Calculations on RuBa₂LiO₆ [Fm3̄m, No. 225] with r2SCAN+rVV10 yield an energy of formation of -2.20 eV/atom.
With SevenNet-l3i5 (machine-learned potential), we obtain for La4Al4SeS [C2/m] an energy of formation of -1.12 eV/atom.
With r2SCAN+SOC, we obtain for ZnCu₂GeTeS₃ [Cm, No. 8] (remark: doubtful: it includes the strain energy of another functional's geometry) an energy of formation of -0.45 eV/atom.
With DFT (PBEsol), we obtain for BiNb₃TaN₃ [Cm, No. 8] an energy of formation of -0.60 eV/atom.
With rVV10, we obtain for GeSO [Cm, No. 8] an energy of formation of -0.83 eV/atom.
With DFT (r2SCAN), we obtain for Co₃Fe₂Ge [P3̄m1, No. 164] an energy of formation of -0.22 eV/atom.
Calculations on Mg₄Ag₃RbSb₄ [I4mm, No. 107] with PET-OMAD-S (machine-learned potential) yield an energy of formation of -0.15 eV/atom.
With RPA@r2SCAN, we obtain for PtRh₂YB [P4/mmm, No. 123] (remark: doubtful: it includes the strain energy of another functional's geometry) an energy of formation of -0.88 eV/atom.
With DFT (r2SCAN), we obtain for Na₂TeCl₂Br₄ [I4/m, No. 87] (remark: doubtful: it relaxed to a cell whose proportions differ from the given one's by over 8%) an energy of formation of -1.15 eV/atom.
Calculations on Ni₄YGe [Cmmm, No. 65] with optB88-vdW (remark: doubtful: it includes the strain energy of another functional's geometry) yield an energy of formation of -0.51 eV/atom.
With DFT (LDA), we obtain for CuScMg [Cmcm, No. 63] (remark: doubtful: it includes the strain energy of another functional's geometry) an energy of formation of -0.16 eV/atom.
With PET-MAD-S 1.6 (machine-learned potential), we obtain for Cd₄Mg₂TeSSe₄ [C2/m, No. 12] an energy of formation of -0.87 eV/atom.
Calculations on Pb₃S₂Cl₂ [C2/m, No. 12] with mBEEF yield an energy of formation of -0.88 eV/atom.
With PBEsol+D3, we obtain for CaZn4 [I4/mmm] an energy of formation of -0.18 eV/atom.
Calculations on LuNa₃BrCl₅ [P1, No. 1] with DFT (PBEsol) yield an energy of formation of -1.99 eV/atom.
Calculations on Cu₃Te₂ [P4mm, No. 99] with optB88-vdW yield an energy of formation of -0.02 eV/atom.
Calculations on Ru₆MoTi [P4/mmm, No. 123] with DFT (r2SCAN) (remark: doubtful: it includes the strain energy of another functional's geometry) yield an energy of formation of -0.09 eV/atom.
Calculations on HfSc₃Sb₂C₂ [P3m1, No. 156] with DFT (LDA) yield an energy of formation of -0.85 eV/atom.
Calculations on BiIn₂SbSe₄Te₂ [Cm, No. 8] with r2SCAN+D3(BJ) yield an energy of formation of -0.46 eV/atom.
Calculations on Pd₂InAu [P4/mmm, No. 123] with DFT (PBEsol) yield an energy of formation of -0.39 eV/atom.
Calculations on Au5Ag [P4/mmm] with DFT (r2SCAN) yield an energy of formation of -0.03 eV/atom.
Calculations on Ti3NbB4 [Cm] with DFT (r2SCAN) yield an energy of formation of -0.89 eV/atom.
Calculations on SnHfS₃Te [P3m1, No. 156] with r2SCAN+D3(BJ) yield an energy of formation of -1.06 eV/atom.
Calculations on CdCuO2 [I-42d] with DFT (LDA) (remark: doubtful: it includes the strain energy of another functional's geometry) yield an energy of formation of -0.87 eV/atom.
Calculations on Zn₂CdBeS₄ [Cm, No. 8] with DFT (r2SCAN) yield an energy of formation of -0.96 eV/atom.
With N12, we obtain for MnCuYGe₂ [I4̄m2, No. 119] an energy of formation of -0.55 eV/atom.
With r2SCAN+rVV10, we obtain for Zr2NiSi2 [Immm] an energy of formation of -0.95 eV/atom.
With hybrid DFT (HSE06), we obtain for Ir2CdGa [P4/mmm] an energy of formation of -0.27 eV/atom.
With DFT (PBEsol), we obtain for ZnRh₂Mo [I4/mmm, No. 139] an energy of formation of -0.23 eV/atom.
Calculations on SnZrBr6 [R-3] with PET-OMAD-S (machine-learned potential) yield an energy of formation of -1.27 eV/atom.
With PET-OMAD-S+D3(BJ) (machine-learned potential), we obtain for SnSi₅N₈ [Pm, No. 6] an energy of formation of -1.01 eV/atom.
Experiment gives FeTiO3 (R-3) a formation enthalpy of -295.55 kcal/mol (298 K). Calculations on ilmenite FeTiO₃ with DFT (r2SCAN) yield an energy of formation of -2.54 eV/atom.